Calculated properties

formula & symmetry & method & remark & magnetic moment per atom [μ_B/atom] \\
\hline
PbGe10Te6 & R-3m & r2SCAN+rVV10 & - & 0.00 \\
NaMnPO4·H2O & P21 & r2SCAN+U+rVV10 & - & 0.00 \\
Ag3Cr2F12 & P-3 & r2SCAN+U & - & 0.53 \\
double perovskite Ca2InNbO6 & - & PBE & - & 0.00 \\
Cs4AgH3 & Pm-3m & r²SCAN & - & 0.00 \\
Cs2CuInCl6 & R-3m & r2SCAN+rVV10 & - & 0.00 \\
YNi2 & P6/mmm & r²SCAN & - & 0.00 \\
Rb2CuRhBr6 & Fm-3m & HSEsol & - & 0.00 \\
CoMn2O6 & P42/mnm & r2SCAN+U & - & 0.00 \\
Sr3CrO5 & Pmmm & r2SCAN+U+rVV10 & - & 0.00 \\
Tl2Te3 (dithallium tritelluride) & Cc & r²SCAN & - & 0.00 \\
CsLaIrO6 & F-43m & PBE & - & 0.00 \\
TiOS & P4/nmm & r2SCAN+rVV10 & - & 0.00 \\
C15 CuBe2 & - & r²SCAN & - & 0.00 \\
double perovskite Ba2DySbO6 & - & PBE & 4f moments left out & 0.00 \\
Cs3CrCl5 & I4/mcm & PBE & - & 0.00 \\
half-Heusler HfPtPb & - & r2SCAN+rVV10 & - & 0.00 \\
Ba2HgO & Cmme & PBE & - & 0.00 \\
KF·2H2O & Pmc21 & PBE & - & 0.00 \\
AlB2-type LuB2 & P6/mmm & PBE & - & 0.00 \\
Ti2Ta3Al2C3 & R-3m & r²SCAN & - & 0.00 \\
Sc3In3Sn4 & Amm2 & r²SCAN & - & 0.00 \\
Ni2Si (dinickel silicide) & P-62m & r²SCAN & - & 0.00 \\
CeFeAu6 & Fm-3m & PBE & - & 0.00 \\